* one molecule of CH₄ on a freestanding graphene monolayer missing two fused six-membered rings (10 atoms), with one hydrogen atom on each of the 8 pore-edge atoms, saddle-point configuration for penetration: r2SCAN+rVV10 harmonic wavenumber of the guest with the sheet held still (highest mode) 3253 cm-1, harmonic wavenumber of the guest with the sheet held still (2nd highest mode) 3180 cm-1, harmonic wavenumber of the guest with the sheet held still (3rd highest mode) 3136 cm-1, harmonic wavenumber of the guest with the sheet held still (4th highest mode) 3038 cm-1, harmonic wavenumber of the guest with the sheet held still (5th highest mode) 1561 cm-1, harmonic wavenumber of the guest with the sheet held still (6th highest mode) 1548 cm-1
* gas-phase ion-pair formation e⁻ + CrO2HEt → CrO2H⁻ + C2H5⁺ + e⁻: ωB97M-V//ωB97X-D3(BJ) (remark: not checked against measurements; unsure, as CCSD(T) disagrees; the double hybrid and the other functionals disagree) thermochemical threshold energy at 0 K 7.00 eV
* amorphous indium gallium zinc oxide with an atomic ratio of In:Ga:Zn = 4:1:1, O atom (neighbours Zn at 1.94 Å (which has 4 O), Zn at 1.95 Å (4 O), In at 2.02 Å (3 O); 2.99 Å from the defect) at an O vacancy holding one H (charge -1; as H on metal; the missing O was bonded to 3 In and 1 Ga; nearest metals In at 2.2 Å, In at 2.2 Å, Ga at 2.6 Å, In at 2.9 Å and In at 3.0 Å): LAK on r2SCAN geometries (remark: such values missed their lab check; a learned potential made the glass; metals trap two of the electrons, and in HSE06 such forms are almost never as stable as charge +1; includes a lasting rearrangement of the glass; the sign means little, as η is near 1) quadrupole coupling C_Q of ¹⁷O 3.87 MHz, field-gradient asymmetry η 0.92
* reaction RuO(PhEt)* → Ru(PhEt)* + O* on Ru(10-11), PhEt: ethylbenzene: r2SCAN+rVV10//rev-vdW-DF2 (remark: this method puts whole depositions too far uphill) reaction energy (each species adsorbed separately) -0.09 eV
* thermal ALD of Al3Ta on Al-terminated Al3Ta(110) from TaBr5, then Al(CH3)2Cl, then H2, doses: 10 Pa for 2 s then 100 Pa for 10 s then 100 Pa for 10 s, with 5 s purges: a mean-field microkinetic model on r2SCAN+rVV10//rev-vdW-DF2 (worse than guessing on published processes) (remark: this model missed its lab check; saturation is unsure, as dense layers rebuild the surface; no growth of Al3Ta, with solid TaC favoured; that may be false, as this functional puts deposition too far uphill) net Al growth per cycle (200 °C) 0.00 atoms/nm², net Ta growth per cycle (200 °C) 0.00 atoms/nm²
* isolated neutral Si–Ge atom pair, lowest-energy electronic state found: scalar-relativistic r2SCAN highest occupied orbital energy (1.8 Å apart) -5.76 eV, highest occupied orbital energy (2 Å apart) -5.36 eV
* amorphous indium gallium zinc oxide with an atomic ratio of In:Ga:Zn = 1:3:2, Ga atom (with a share of the trapped electrons; neighbours O at 1.88, 1.90 and 1.94 Å; nearest metal Ga at 2.51 Å; 1.44 Å from the defect) at an O vacancy (charge 0; the missing O was bonded to 1 In and 3 Ga; nearest metals Ga at 1.4 Å, Ga at 1.5 Å, Ga at 2.4 Å, In at 2.4 Å and Ga at 3.2 Å): r2SCAN ΔSCF (remark: not checked against measurements; a learned potential made the glass) core-level Ga 2p binding-energy shift (relative to its element's mean in the defect-free film) -0.18 eV
* amorphous HfO₂ with 6.7 OH/nm², reaction [C4H9S]* + HfCl4 → Cl* + [C4H9S]HfCl3 at a full inhibitor layer of butanethiol (bound by BuSH + OH* → C4H9S* + H2O; 3.3 per nm²), less one molecule per cell,, A = 1.19 nm² per cell: optB88-vdW//r2SCAN+rVV10 (remark: not checked against measurements; from a constrained structure, not a true saddle; one patch of a glass that a learned potential made; the constraint may raise the top) transition-state energy (relative to the separated reactants) -0.96 eV, activation barrier (from the adsorbed state) 0.75 eV